Simulation summary

[r2SCAN+rVV10] t-ZrO₂:Gd (P42/nmc) with 12.5% Gd on the cation sublattice and 3.12% charge-compensating V_O on the O sublattice, polar-phase (001) in-plane lattice, ε∥ = +2%, this phase in its lowest-energy epitaxial orientation, single quasirandom Zr₂₈Gd₄O₆₂ supercell (remark: the tetragonal cell is distorted, and is tetragonal only on average): effective coordination number (ECN) of Gd = 7.2, mean bond length around Gd = 2.368 Å, effective coordination number (ECN) of Zr = 6.1, mean bond length around Zr = 2.135 Å, effective coordination number (ECN) of O = 3.2, mean bond length around O = 2.154 Å